Simulation summary

Task: estimate the r2SCAN result for an In atom (bonded to 6 O; 3.10 Å from the defect) at an O vacancy (charge +2; the missing O was bonded to 1 In and 3 Zn; nearest metals Zn at 1.9 Å, Zn at 2.1 Å, In at 2.5 Å, Zn at 2.6 Å and Zn at 3.1 Å) in non-crystalline In–Ga–Zn oxide with [In]:[Ga]:[Zn] = 2:1:3 (remark: not checked against measurements; a learned potential made the glass; without the cell's charged background, about 0.2 eV higher per unit of positive charge; with the core hole its sign may differ).
Answer: In 1s binding energy shift without final-state effects, relative to the In average in the defect-free film -0.18 eV and initial-state ΔBE(In 1s) vs. the same atom without the defect -0.24 eV

Q: What does r2SCAN+rVV10 give for a gain peak (mostly the umbrella of CH3 bonded to Si) in the infrared difference spectrum (after less before, reacting groups only, field normal to the surface, 20 cm-1 line width) of the step S-H* + SiMe3(NMe2) → S-SiMe3* + HNMe2 on (2×1)-reconstructed Ge(100) surface with each dimer capped by one SH and one H and all SH on the same side of the row (1.3 nm² supercell) (remark: not checked against measurements; the product may have lower forms)?
A: The IR band strength gained per cell, quoted for a single line with the same peak height is 15 km/mol.

Task: estimate the r2SCAN result for an In atom (bonded to 6 O at 2.09 to 2.31 Å) (the lower in coupling of 2 such) in non-crystalline In–Ga–Zn oxide with [In]:[Ga]:[Zn] = 10:1:1 (undefected host, quenched structure no. 5) (remark: such values missed their lab check, which had only other elements; a learned potential made the glass).
Answer: quadrupole coupling constant C_Q of ¹¹⁵In -172 MHz and quadrupolar asymmetry 0.34

Q: What does rev-vdW-DF2 give for solid Y(C10H10F7O2)3(bipy) (C10H10F7O2 has SMILES CC(C)(C)C(=O)C=C([O-])C(F)(F)C(F)(F)C(F)(F)F) (molecular solid, P21/c, 4 f.u. per primitive cell, assumed isostructural with the dysprosium analogue)?
A: The D_calc is 1.632 g cm⁻³ and the lattice repeat distance along the unique axis is 20.408 Å.

Q: What does r2SCAN on HSE06 geometries give for Sb on Ga's site in β-Ga2O3 [C2/m] (charge +1, spin 1/2, on the Ga site with 6 O at a mean 2.00 Å, about Cs symmetry, nucleus: O with 3 Ga at 1.89 to 2.12 Å and 1 Sb at 2.17 Å, 2.17 Å from the atom with the most spin, mean of 2 alike) (remark: this charge is never the stable one)?
A: The electric quadrupole interaction constant eQV_zz/h of O-17 is -2.11 MHz and the spin density integrated over the atom's Voronoi cell is 0.084 electrons.

Q: What does r2SCAN+rVV10 give for the reaction Ti(NMe2)4 → Ti(NMe2)3* + NMe2* (dissociative adsorption) on bare Ag(111) surface (surface cell area 1.15 nm²) (remark: this method missed its lab check on barriers)?
A: The forward reaction barrier from the adsorbed state is 1.24 eV, the E_TS relative to separated reactants is 0.01 eV, the energy barrier of the reverse step is 0.49 eV and the maximum uphill energy along the reaction pathway, from any state to any later one is 1.24 eV.

Task: estimate the r2SCAN result for interstitial N in Ni3Al [Pm-3m] (most stable site, N next to 6 Ni) (remark: run without spin, though r2SCAN would give the crystal moments).
Answer: QTAIM atomic charge q(N) -1.06 e and nitrogen atomic volume V from Bader partitioning 6.9 Å³

Q: What does r2SCAN+rVV10 give for the reaction Br* + H* → HBr (ligand's removal by adsorbed hydrogen; following HBr → Br* + H*) on bare Pt(111) surface (surface cell area 1.07 nm²) (remark: not checked against measurements; its electronic state is in doubt; the products lie above the transition state; the saddle covers only part of the step; the saddle may be that of another motion)?
A: The reaction barrier is 0.17 eV and the maximum uphill energy along the full pathway through desorption, from any state to any later one is 1.81 eV.

Task: estimate the r2SCAN+rVV10 on r2SCAN geometries result for (111) cleavage through a layer of substitutional Ru on Cu sites in copper (Cu) [#225] (9.04 Ru atoms/nm² (1 per 2 primitive surface cells), charge-neutral supercell, cleaved between atomic layers 2.06 Å apart) (remark: not checked against measurements).
Answer: change in unrelaxed cleavage energy per Ru atom with respect to the pristine crystal 0.26 eV, rigid-block cohesive strength estimated at the separation of maximum traction in r2SCAN 27.2 GPa and relative change in maximum cleavage stress with respect to the pristine crystal, estimated at the separation where the r²SCAN traction peaks 12.7 %

Task: estimate the rev-vdW-DF2 result for SiH₄(ads) on (Co,Si)-terminated CoSi(100) with PF₃(ads) already present at 4.3 nm⁻² (1.17 nm² surface supercell) (remark: this method missed its lab check on clean surfaces; it may split as it lands).
Answer: change in adsorbate binding energy from the clean surface (positive = weakened, negative = strengthened) 0.05 eV

Q: What does LC-ωPBE-D3(BJ)/SMD//B3LYP-D4 with no outer waters give for the aqueous-phase reaction [TiO(H₂O)₅]²⁺ + C₁₀H₁₆N₂O₈ → [Ti(C₁₀H₁₄N₂O₈)(H₂O)₂]²⁺ + 4 H₂O (ligand, in any protonation state: ethylenediaminetetraacetate) (remark: not checked against measurements, and ωB97M-V/SMD's mean absolute error on binding constants is 9.3 log units)?
A: The log10 equilibrium constant (25 °C) is 8.0.

Task: estimate the r2SCAN result for Re on Ru's site in RuSi [Pm-3m] (remark: not checked against measurements).
Answer: dissolution energy of Re with elemental bulk Re and Ru as reference states 0.67 eV

Task: estimate the optB88-vdW on rev-vdW-DF2 geometries result for an ordered monolayer of the phosphonic acid C12H27O3P (R-PO(OH)2 → RPO3H* + ½ H2, R = dodecyl) on bare WC(0001), ending in W (3.9 molecules/nm², 2 per cell) (remark: not checked against measurements; noisy by about 0.05 eV).
Answer: substrate workfunction (WF) before SAM deposition 5.10 eV

Task: estimate the r2SCAN molecular dynamics result for the recoil ejection of AlF from the surface of fluorinated α-phase Al₂O₃(0001), 5.1 terminal and 5.1 bridging fluorine atoms per square nanometre (outward-normal kick to the whole AlF group incl. shared ligands, 5 Al-O and 2 F-Al bonds to the surface, Al 3.24 Å below the highest atom, 1.37 nm² cell, 0 K, one trajectory, 33.07 eV recoil, departing fragment = kicked atoms plus ligands that stayed on them, minus any that broke away).
Answer: normal-component kinetic energy of the leaving fragment at 37.67 fs 12.44 eV, normal-component kinetic energy of the leaving fragment at 44.59 fs 9.58 eV, normal-component kinetic energy of the leaving fragment at 53.11 fs 6.63 eV, normal-component kinetic energy of the leaving fragment at 64.49 fs 3.99 eV, normal-component kinetic energy of the leaving fragment at 78.71 fs 2.07 eV and normal-component kinetic energy of the leaving fragment at 97.52 fs 1.08 eV

Task: estimate the r2SCAN result for the (210) surface of magnesium oxide (MgO) [#225] (15.9 Å slab cut with a step profile, in-plane cell lengths 4.20 and 9.38 Å, Mg lying 1.80 Å inward of the outermost atom).
Answer: QTAIM atomic charge 1.66 e and nearest Mg–O separation 2.029 Å

Q: What does harmonic transition-state theory on RPBE//rev-vdW-DF2 give for the elementary step CH₂CHCC* → CHCHCC* + H* at the Si/Ti-terminated (0001) surface of Ti₅Si₃ (remark: the program warned about an electronic state)?
A: The log₁₀ of the forward rate constant k_f (s⁻¹) at 200 °C is 1.7, the log₁₀ of the forward rate constant k_f (s⁻¹) at 300 °C is 3.6, the log₁₀ of the forward rate constant k_f (s⁻¹) at 400 °C is 5.0 and the lg(k_rev/s⁻¹) at 300 °C, site-normalised, unit coverages is -2.2.

Task: estimate the r2SCAN+rVV10 result for the band of the rock of CH2 bonded to C and N (mixed with the rock of CH3 bonded to C; one mode per cell) at the reacting site after the step N-H* + Hf(NEtMe)4 → N-Hf(NEtMe)3* + HNEtMe on (2×1)-reconstructed Si(100) surface with each dimer capped by one NH₂ and one H and all NH₂ on the same side of the row (1.2 nm² supercell) (remark: the product may have lower forms).
Answer: contribution of the assigned motion to the band 46 %

Task: estimate the G0W0@ωB97X-D3(BJ)//ωB97X-D3(BJ) result for gaseous Ir(MeCp)2 (name: bis(methylcyclopentadienyl)iridium) (remark: not checked against measurements).
Answer: binding energy of occupied level 25 counted down from the HOMO, degenerate levels counted once 17.5 eV, binding energy of occupied level 26 counted down from the HOMO, degenerate levels counted once 17.9 eV, binding energy of occupied level 27 counted down from the HOMO, degenerate levels counted once 21.2 eV, binding energy of occupied level 28 counted down from the HOMO, degenerate levels counted once 22.3 eV, binding energy of occupied level 29 counted down from the HOMO, degenerate levels counted once 23.7 eV and binding energy of occupied level 30 counted down from the HOMO, degenerate levels counted once 26.8 eV

Q: What does r2SCAN give for Hf₀.₅Zr₀.₅O₂:(Gd,F) in the polar Pca2₁ phase, 12.5% cation-site Gd and 6.25% anion-site F (cell relaxed to zero stress, single Hf₁₄Zr₁₄Gd₄O₆₀F₄ SQS, all units switched together via the tetragonal structure) (remark: the same calculation in r2SCAN+rVV10 missed its lab check; the tetragonal structure is distorted; real films switch at far lower fields)?
A: The homogeneous-switching coercive field from the path's steepest slope, forward is 14.7 MV/cm and the intrinsic switching field from the maximum slope of the energy path, backward is 11.8 MV/cm.

Q: What does PBEsol on HSE06 geometries give for nickel incorporated on the aluminum sublattice (Ni_{Al}) in wurtzite aluminum nitride (charge +1, spin 1, about C3v symmetry, nucleus: Al with 4 N at 1.89 Å, 5.03 Å from the atom with the most spin) (remark: may be spin-contaminated)?
A: The ²⁷Al C_Q is 0.62 MHz and the spin density integrated over the atom's Voronoi cell is 0.001 electrons.

Task: estimate the LDA result for a bilayer of GaSe-type Ga2SeTe (Te-Ga-Ga-Se from the bottom) on SnSe2 sliding from AbC AbbA to AbC BccB stacking (registry given bottom first, anions in caps, strained to a shared lattice constant a) (remark: not checked against measurements; rough, as the gap is nearly or fully closed).
Answer: change in the vacuum-to-vacuum electric potential difference, top minus bottom 36.2 mV, switchable P_2D (half the absolute change in vertical dipole per area) 0.160 pC/m, energy barrier to sliding out of AbC AbbA stacking 28.03 meV per unit cell, sliding energy barrier per unit area out of AbC AbbA stacking 2.219 meV Å⁻², E_barrier for interlayer sliding out of AbC BccB stacking 19.84 meV per unit cell and peak interlayer shear stress (out of AbC AbbA stacking) 488 MPa

Task: estimate the HSE06 ΔSCF on r2SCAN+rVV10 geometries result for a surface Si atom (bonded to 2 Ge, and to O and Ru of the adsorbate; 0.1 Å below the adsorbate-free surface's top heavy atom) beside reacted RuO4 (split into ORu (on Ge and Si), 2 × O (on Ge and Si) and O (on Si)) on bare Si0.5Ge0.5(100), with buckled dimers (p(2×2)) (coverage 0.82 per nm²) (remark: its lab check passed, but had no case like this; one random arrangement of the alloy; other products may be lower).
Answer: Si 2p3/2 core-level binding energy (CLBE, from the surface's pre-adsorption vacuum level, aligned to one measured peak) 105.37 eV and ΔBE(Si 2p3/2) vs. the substrate peak 1.15 eV

Q: What does PBEsol on HSE06 geometries give for Li on Zn's site next to Zn on Ga's site in InGaZnO4 [P2/m] (Ga and Zn ordered in rows, charge +1, spin 3/2, about C1 symmetry, nucleus: Li with 5 O at 1.91 to 2.31 Å, part of the defect, 1.97 Å from the atom with the most spin)?
A: The ⁷Li isotropic hyperfine coupling constant is -1.35 MHz, the ⁷Li dipolar hyperfine coupling T (A∥ = a_iso + 2T) is 0.59 MHz, the ⁷Li quadrupolar coupling constant C_Q is 0.08 MHz and the spin density integrated over the atom's Voronoi cell is -0.005 electrons.

Q: What does HSE06-D3(BJ)//r2SCAN+rVV10 with a ωB97M-V cluster correction give for the etch step (*O)3Si(OH) + HF(g) + NH3(g) → (*O)2SiF(OH) + *OH + NH3(g) (HF breaking the Si-O back bond, with NH3 as the proton's relay) on a-SiO₂ slab carrying 1.4 free OH per nm² of surface (reaction site: Si, initial bonds to O: 1.62, 1.63, 1.65 and 1.66 Å, bond broken: 1.66 Å, cell area: 1.45 nm²) (remark: r2SCAN+rVV10 missed its lab check on barriers; a higher saddle may lie on the way; one patch of a glass that a learned potential made; one site of one small amorphous model; the saddle covers only a later part of the step; the saddle may be that of another motion; the surface is metastable, as it has a lower form)?
A: The activation energy E_a referenced to the path's starting point is 0.25 eV and the TS energy relative to isolated reactants is -1.43 eV.

Q: What does optB88-vdW//rev-vdW-DF2 give for the reaction CO* → C* + O* on Ni-terminated δ-Ni2Si(100) (axes b < a < c) precovered with 5.7 CO per nm² (1.05 nm² surface supercell) (remark: not checked against measurements)?
A: The surface reaction energy ΔE, each adsorbate in its own cell is 1.50 eV.

Task: estimate the ωB97M-V/C-PCM//B3LYP-D4 result for the aqueous oxidation of the Si-Sb bond of Si(OH)3-SbH2 (a cluster model of antimony-doped silicon) by peracetic acid (3 extra explicit waters, c(etchant) = 1 mol/L, oxidation in one step) (remark: this method missed its lab check; the change with temperature is unreliable).
Answer: log10 k (Eyring, per bond, k in s⁻¹, 80 °C, 1 M etchant) -0.5

Q: What does r2SCAN give for an additional Ar atom in a-Ti₃₅Si₂₂N₄₃ (averaged over structural models) (remark: not checked against measurements; a most stable site has a host atom moved to another place, and a lower one may have been missed; a learned potential made the glass)?
A: The zero-point correction to the solution energy at the most stable site (from Ar gas) is 0.03 eV.

Q: What does LAK on r2SCAN geometries give for heavily Ti-doped 4H-SiC (P6_3mc) with 6.25% substitution on the C sublattice (3.0×10²¹ cm⁻³) (charge-neutral periodic doping, quasicubic site bonded to 4 silicon atoms, cell fixed to the undoped r2SCAN lattice, dopant site symmetry m, no spin-orbit interaction) (remark: not checked against measurements; the structure may be peculiar to so small a cell)?
A: The computed lowest unoccupied minus highest occupied band energy in the doped supercell over the k-point set is 0.270 eV.

Task: estimate the r2SCAN+rVV10 on rev-vdW-DF2 geometries result for an ordered monolayer of the sulfonic acid C6H6O3S (R-SO3H → RSO3* + H*, R = phenyl, H* on a surface anion) on ZrO₂(001) (monoclinic, clean surface) (remark: this kind of calculation missed its lab check; at one density or more, includes a rearrangement of the surface).
Answer: grafting density that minimizes the energy per molecule (candidates 2.48 and 3.73) 2.48 molecules/nm²

Q: What does RPBE on PBEsol geometries give for S on W's site at the ⟨100⟩ edge dislocation in W [Im-3m] (Burgers vector ⟨100⟩, line along ⟨011⟩, glide plane (011), one defect per 8.9 Å of line) (remark: the same calculation in r2SCAN missed its lab check)?
A: The defect–dislocation interaction energy, with attraction counted as positive is 2.82 eV.

Task: estimate the DD-RSH-CAM result for Rh on Zn's site in Zn4SeS3 [P-43m] (an ordered alloy) (remark: less sure for a partly filled d or f shell).
Answer: (+/0) level relative to the valence band maximum 0.56 eV, (+/0) level's depth below the conduction band minimum 3.15 eV, (0/-) level relative to the valence band maximum 2.62 eV and (0/-) level's depth below the conduction band minimum 1.09 eV

Task: estimate the r2SCAN on r2SCAN+rVV10 geometries result for a Co atom (in C2CoNO3; bonded to N and 2 C, and to O of the surface) of the adsorbed product of the step Co(CO)3(NO) → Co(CO)2(NO)* + CO on hydroxylated monoclinic HfO2(-111), with 2.3 terminal OH and 2.3 bridging OH per nm² (coverage 0.76 per nm²) (remark: the product may have lower forms).
Answer: Bader charge on Co in the ground state 0.71 e